Calculated properties

| Crystal | Space group | Case | Method | Remark | Specific surface energy [J m⁻²] |
|---|---|---|---|---|---|
| Tl3PO4(10-10) | P63, hexagonal | - | r2SCAN+rVV10 | - | 0.29 |
| Pd2Hg2Al | Cmmm | (131) surface | r2SCAN meta-GGA | - | 0.88 |
| Cd2HgSrGeS6(100) | Cc, monoclinic | - | r2SCAN meta-GGA | - | 0.34 |
| PdMgTe(100) | F-43m, cubic | - | r2SCAN meta-GGA | - | 0.67 |
| perovskite RhSrO3(010) | Pnma, orthorhombic | - | r2SCAN meta-GGA | - | 1.25 |
| Be19SiS19(10-11) | P3, trigonal | - | r2SCAN meta-GGA | may be polar | 0.83 |
| Ni2CuZn2Ga | P4/mmm | (103) surface, no spin | r2SCAN meta-GGA | - | 1.44 |
| MnCu5Se4(101) | Imma, orthorhombic | - | r2SCAN meta-GGA | perhaps lowered by a distortion | 0.38 |
| MnBa2O3(100) | C2/c, monoclinic | - | r2SCAN+U | - | 0.74 |
| TaNaCs2Se4(012) | Fddd, orthorhombic | - | r2SCAN+rVV10 | - | 0.22 |
| Al6Nb3ZrSc4(11-22) | P6mm, hexagonal | - | r2SCAN meta-GGA | - | 1.79 |
| Pd4Hg3Cd | I4/mmm | (101) surface | r2SCAN meta-GGA | - | 1.04 |